Calculated properties

crystal	symmetry	system	method	remark	result
clean (2×2)-reconstructed GaN(000$\bar{1}$) with gallium adatoms	-	reaction N2H4(g) → N2H3* + H* (dissociative adsorption; N2H3 goes to the Ga adatom and H to the N rest atom) at an adatom and the nearest rest atom (bare Ga and bare N), periodic surface cell, 1.05 nm²	r²SCAN+rVV10	-	R(N-Ga) in the transition-state geometry, new bond 2.04 Å; R(H-N) in the transition-state geometry, new bond 1.43 Å; TS bond length of the N–H bond that is cleaved 1.27 Å; lower bound on the imaginary mode frequency at the first-order saddle point 1149 cm^-1
Zr$_{4}$NiP	#124	relaxed using the r2SCAN functional	r²SCAN with spin–orbit coupling + Boltzmann transport with a constant relaxation time	the same calculation in r2SCAN missed its lab check on Hall coefficients for a constant mean free path	low-field ordinary Hall constant at 295 K for a field applied along the a direction (positive if hole-like) 2.92 ×10⁻¹⁰ m³/C; ordinary Hall resistivity per unit field ρ$_{H}$/B at 295 K for weak B along c (negative for electron-like conduction) -3.60 ×10⁻¹⁰ m³/C; direction-averaged ordinary low-field Hall coefficient R$_{H}$ at 295 K (negative for electrons) 0.743 ×10⁻¹⁰ m³/C
the reaction Ti(CH3)(Cp)* → Ti(Cp)* + CH3* on Si-terminated C49-TiSi2(021) (axes a < c < b)	-	-	r²SCAN+rVV10//rev-vdW-DF2	this method puts whole depositions too far uphill	reaction energy with each species adsorbed separately -1.30 eV
reaction Sc(CH3CH(CH2)CH3)Cp2* → Sc(CH3C(CH2)CH3)Cp2* + H* on Al/Sc-terminated Al3Sc(111)	-	-	optB88-vdW//rev-vdW-DF2	the same calculation in rev-vdW-DF2 missed its lab check; a pose with a barely broken bond is lower	activation energy from the adsorbed reactant 0.56 eV
organosilicate glass (SiCOH) in porous form (methyl:Si = 2:3, cell formula Si$_{27}$C$_{18}$O$_{45}$H$_{54}$)	-	one triplet O2 molecule, bottleneck geometry for a single cell: centre to nearest atom of the empty glass 2.62 Å, shortest guest–glass separation O···H 2.75 Å	rev-vdW-DF2 on r²SCAN+rVV10 geometries	not checked against measurements; the glass is a bond-switching model; the search can miss sites where the gas takes an electron or reacts; a lower path may be missing; the top is approximate, as no saddle converged	E$_{a}$ for permeation (highest transition state on the easiest route through the glass vs. the free gas) -0.17 eV; E$_{TS}$ − E$_{min}$ for diffusion (TS: highest point of the easiest path through the glass, min: lowest-energy site) 0.04 eV
bcc Mo asymmetric Σ27 35.4° (1 $\bar{4}$ 1)/($\bar{1}$1 $\bar{4}$ 5) grain boundary with interstitial O	-	site ranked 64 of 87 by stability with a machine-learned interatomic potential (1 = most stable), 0.79 solute atoms/nm²	PBEsol + Landauer transport	the same calculation in r2SCAN missed its lab check on pure metals' clean boundaries; the solute changed the boundary's structure	additional specific resistance due to the solute 0.125 fΩ m²; specific resistance 1.03 fΩ m²; mean electron reflection probability for incidence from the (1 $\bar{4}$ 1) grain 56.9 %; mean electron reflection probability for incidence from the ($\bar{1}$1 $\bar{4}$ 5) grain 56.3 %; G/A (Landauer) 0.5471 ×10¹⁵ S/m²
substitutional Ge_(1−x)B_x (Fd-3m, x = 3.12%, [B] = 1.4×10²¹ cm⁻³)	-	neutral dopants on a regular lattice, r2SCAN cell of the dopant-free crystal, SOC off, L valley used for the CBM	TASK on r²SCAN geometries	not checked against measurements	p/N$_{A}$ 1
gas-phase dissociative electron attachment e⁻ + AcOnBu → CH3CH2CH2CHOC(O)CH3 + H⁻	-	parent molecule: butyl acetate	r²SCAN-D4//ωB97X-D3(BJ)	not checked against measurements	minimum energy thermochemically required for the reaction at 0 K 3.21 eV
gaseous Co(allyl)(CO)3	-	name: (allyl)tricarbonylcobalt	ωB97M-V//ωB97X-D3(BJ)	not checked against measurements; spin-contaminated	anion VDE (rearranged anion structure) 1.98 eV
amorphous indium zinc oxide with an atomic In:Zn ratio of 1:5	-	Zn atom (bonded to 5 O; to 4 O without the defect; 2.57 Å from the defect) at interstitial H (charge +1; as a hydroxyl; nearest metals Zn at 2.4 Å, Zn at 2.5 Å, Zn at 2.6 Å, Zn at 2.6 Å and Zn at 2.7 Å)	r²SCAN	not checked against measurements; a learned potential made the glass; includes a lasting rearrangement of the glass; without the cell's charged background, about 0.2 eV higher per unit of positive charge; with the core hole its sign may differ	initial-state Zn 1s binding energy relative to the average for zinc in the defect-free film -0.18 eV; Zn 1s binding energy shift without final-state effects, relative to the same atom in the absence of the defect 0.07 eV
oxygen interstitial (O_i) in amorphous In-Ga oxide with In:Ga = 3:1	-	-	HSE	a learned potential made the glass; not checked against measurements, and a related check on crystals missed	σ of ε(0/-2) over sites 0.15 eV; SD over sites of the (0/-2) CTL above the VBM 0.12 eV
interstitial H near the interface of Al2O3 on As-terminated In0.5Ga0.5As(001)	-	5.0 Å into the amorphous Al2O3 from interface 1, the upper As-terminated (001) face of In0.5Ga0.5As against Al2O3, bonded to 1 O at charge +1, bonded to 2 Al at charge -1	HSE	one site in one model; one charge is only metastable; its depth differs with its charge; this method missed its lab check; includes rebonding	ΔQ (+1/-1) 11.9 amu^½ Å
WOI$_{3}$(a) → WOI$_{2}$(a) + I(a) on the Si-terminated (112) face of the tetragonal polymorph of WSi$_{2}$	-	-	rev-vdW-DF2	the surface itself rearranges	r(W···I) of the scissile bond in the transition structure 3.25 Å; imaginary frequency of the transition state (magnitude, rigid slab) 19 cm^-1; total net Bader charge of the adsorbed species in the TS geometry -1.68 e; zero-point energy correction to the forward activation energy 0.00 eV
a shorted capacitor of tetragonal (P4mm) PbTiO3 (001) between TiN(001) electrodes	-	16 cation planes thick, ending in TiO2 below and PbO above, rock-salt TiN strained to fit the film, abrupt single-domain model, polarized away from the top interface	HSE06 band edges on the r²SCAN+rVV10 line-up	this method missed its lab check; the electrode is strained by up to 8.1%; sensitive to the k-mesh; carriers spilled into the film in r2SCAN+rVV10, so barriers and fields reflect a pinned band edge, not the interface	electron Schottky barrier height with polarization pointing away from the interface 0.36 eV; conduction-band offset from the electrode Fermi level (P toward the interface) 0.17 eV; Schottky barrier for holes Φ$_{Bp}$ (P away from the contact) 2.53 eV; Schottky barrier for holes Φ$_{Bp}$ (P toward the contact) 2.72 eV
O vacancy near the interface of amorphous Al$_{2}$O$_{3}$ on cubic bixbyite In$_{2}$O$_{3}$(001)	-	2.4 Å into the bixbyite In2O3 from interface 1, total charge 0, reaction: the O vacancy + H2 → 2 H on its cations	HISS + transition-state theory with a kT/h prefactor	one path at one site in one model; the products have a lower arrangement; not checked against measurements	log10(k$_{rev}$/s⁻¹) with zero-point energy correction at 125 °C -5.6; log10(k$_{rev}$/s⁻¹) with zero-point energy correction at 400 °C 2.2
Sc$_{4}$BCl$_{6}$	#55	r2SCAN cell and atomic positions, with b > a > c	r²SCAN	-	v$_{F}$ (Fermi-surface average) 2.53 ×10⁵ m/s
bixbyite indium oxide	-	$\mathrm{C_{O}}$ defect, charge +2, C1 symmetry, local vibrational mode: the highest of 3, mainly a stretch of O-C	PBEsol at r²SCAN's lattice	its lab check passed, but had no case like this	harmonic vibrational wavenumber 1408 cm^-1
free pair of neutral chlorine and xenon atoms	-	spin-polarized (unrestricted), lowest state found	scalar-relativistic r²SCAN	-	excess of α over β electrons at an interatomic distance of 1.3 Å 1; excess of α over β electrons at an interatomic distance of 1.4 Å 1; excess of α over β electrons at an interatomic distance of 1.5 Å 1; excess of α over β electrons at an interatomic distance of 1.6 Å 1; excess of α over β electrons at an interatomic distance of 1.8 Å 1; excess of α over β electrons at an interatomic distance of 2 Å 1
5-atom Au nanocluster on Ru(0001) with O occupying 25% of the hcp hollows in a (2×2) superstructure	-	unreacted with the surface	r²SCAN+rVV10	this method missed its lab check; a larger cell may hold a lower, longer shape; the slab's magnetism may be an artefact	energy of the heaped or upright form less the flat-lying form 0.32 eV
gas-phase reaction e + AlHI → AlH + I⁺ + 2e	-	-	B2GP-PLYP-D3(BJ)//ωB97X-D3(BJ)	not checked against measurements	minimum energy thermochemically required for the reaction at 0 K 12.52 eV
ruthenium aluminide	#221	Li diffusion via vacancies, substituting for Ru, as a complex with a vacant Ru site	RPBE on r²SCAN geometries	the same calculation in r2SCAN missed its lab check; an upper bound	activation energy for diffusion with a frozen-in vacancy concentration 1.92 eV
beta-silicon nitride	-	$\mathrm{Hf_{Si}}$ defect, defect charge q = 0, orientation-averaged	HSE06 (partly with r²SCAN force constants) + T-matrix and Boltzmann transport	the same calculation in r2SCAN missed its lab check; rough, as it's largely extrapolated to long waves; this method makes the pure crystal's conductivity far too high	phonon thermal conductivity at 300 K and a defect density of 1 × 10²¹ cm⁻³ 16.4 W/mK
zirconium	#194	slip by 1/3[-12-10] on (10-11)	r²SCAN	not checked against measurements	unstable stacking energy, atoms relaxed laterally as well as along the fault normal 670 mJ/m²; u$_{max}$/u$_{slip}$ on the γ-line, relaxed both normal to the plane and sideways 0.5
4H hexagonal PbSnO3	-	stress-free	HSE06 on r²SCAN+rVV10 geometries	not checked against measurements; the 4H hexagonal cell's phonons weren't tested	energy difference ΔE relative to the perovskite structure 203.2 meV per formula unit